{"formula": "amorphous SiO₂ with a methylated surface, used as a model of SiOCH, having 2.8 Si-CH₃ and 1.4 OH per square nanometer", "case": "triisobutylaluminium adsorbed, lateral cell area: 1.45 nm²", "xc": "ωB97M-V//r²SCAN+rVV10", "remark": "not checked against measurements; crowded by its periodic images; one patch of a glass that a learned potential made; the slab may have a lower form", "adsorption energy of the intact molecule, negative when bound [eV]": -1.39}
{"formula": "TiN (100), bare", "case": "bis(ethylcyclopentadienyl)ruthenium adsorbed on a full inhibitor layer of pivalic acid (bound by tBuCOOH → C5H9O2* + ½ H2; 3.9 per nm²), lateral cell area: 1.78 nm²", "xc": "optB88-vdW//r²SCAN+rVV10", "remark": "not checked against measurements; its electronic state is in doubt; the reference layer relaxed to a lower form", "adsorption energy of the intact molecule, negative when bound [eV]": -0.70}
{"formula": "amorphous Si₃N₄ with surface densities of 4.3 NH₂ and 4.3 NH per nm²", "case": "MoCl5 adsorbed on a full inhibitor layer of 1,2-ethanedithiol (bound by ethanedithiol + NH2* → C2H5S2* + NH3; 3.4 per nm²), less one molecule per cell,, lateral cell area: 1.16 nm²", "xc": "r²SCAN+rVV10", "remark": "not checked against measurements; one patch of a glass that a learned potential made; the reference layer relaxed to a lower form; the slab has a lower form", "adsorption energy of the intact molecule, negative when bound [eV]": -1.33}
{"formula": "pristine Ru(0001)", "case": "benzotriazole adsorbed, lateral cell area: 1.01 nm²", "xc": "RPBE//r²SCAN+rVV10", "remark": "not checked against measurements", "adsorption energy of the intact molecule, negative when bound [eV]": -0.21}